When a substitutional Ag impurity at the Si site (AgSi) in α-quartz silica (P3221, #154) (overall spin moment 1 μB when the defect charge is -2, 0 μB when it is -3, metastable arrangement when it is -2) is calculated with HSE06 (remark: an unsure charge correction), the offset ΔQ of the potential energy curve minima for charge states -2 and -3 is 11.21 amu^½ Å and the maximum displacement of any atom between the q = -2 and q = -3 geometries is 0.92 angstrom.
We ran r2SCAN with HSE06 band edges on Pb on In's site in InAlP2 (P-4m2) (in the growth that favours it most, with chemical potentials relative to the elements of -0.04 eV for Pb and -0.7 eV for In) (remark: not checked against measurements) and found that its formation energy at the VBM for charge state +1 is -0.22 eV, its formation energy at the VBM for charge state 0 is 1.21 eV, its formation energy at the VBM for charge state -1 is 3.06 eV and its formation energy (E_F = E_g/2) is 0.91 eV.
When the reaction Ga-O + H2O → Ga-OH + H-O of one molecule with one Ga-O bond in amorphous InGaZnO4 (lowest found in a search over such bonds) is calculated with r2SCAN+rVV10 (remark: barely checked against measurements; a learned potential made the glass; probably about 0.2 eV too low, to judge by coupled cluster on molecules; the search is unsure in glasses with a metal; the molecule may have easier ways to react; a higher saddle may lie on the way), the saddle-point energy (isolated molecule + pristine glass taken as zero) is -0.34 eV.
We ran rev-vdW-DF2 on H migration toward the surface in the Al-terminated γ-TiAl(110) slab (indices of the four-atom cell, the most weakly bound atom of an adsorbed layer of 10.2 H atoms/nm² (7 per cell), with the others left on the surface, from its most stable site up to 2.15 Å deep to that on the surface) (remark: not checked against measurements; rough, as the saddle is mainly a motion of other atoms) and found that its ZPE correction to E_a is 0.03 eV and its pre-exponential factor at 300 °C is 5.7e+12 s⁻¹.
We ran HSE06 on a substitutional Gd impurity at the Al site (GdAl) in rhombohedral perovskite lanthanum aluminate (chemical potentials referenced to the elemental phases) (remark: the guest's 4f shell is frozen; not checked against measurements) and found that its formation energy (E_F = E_g/2) is 2.81 eV, its favoured charge state with the Fermi energy at the middle of the band gap is 0.00 e, its formation energy at the VBM for charge state +1 is 2.40 eV and its formation energy at the VBM for charge state 0 is 2.81 eV.
When the band of the wag of BH2 bonded to B and N (the lower in wavenumber of 2 such; 2 modes per cell) at the reacting site after the step N-H* + B2H6 → N-B2H5* + H2 on NH2/NH-terminated β-Si3N4(0001) (6.0 NH2 nm⁻², 6.0 NH nm⁻²) (cell area 1.5 nm²) is calculated with PBEsol (remark: not checked against measurements; the product may have lower forms; rough, from few k-points), the in-plane IR intensity per cell (x + y) is 200 km/mol.
When gaseous PH2(NHtBu) (name: (tert-butylamino)phosphine) is calculated with binary-encounter-Bethe (BEB) theory on Hartree-Fock orbitals with an ωB97M-V threshold (remark: not checked against measurements), the total electron impact ionisation cross-section at 10 eV is 0.207 Å².
When gallium nitride (F-43m, #216) (fully relaxed (111)[11-2] shear deformation) is calculated with r2SCAN, the ΔV/V_0 at shear strain γ = 21% is -1.5 %, the ΔV/V_0 at shear strain γ = 24.5% is -2.1 %, the ΔV/V_0 at shear strain γ = 28% is -2.7 %, the ΔV/V_0 at shear strain γ = 31.5% is -3.4 %, the ΔV/V_0 at shear strain γ = 35% is -4.1 % and the ΔV/V_0 at shear strain γ = 38.5% is -4.9 %.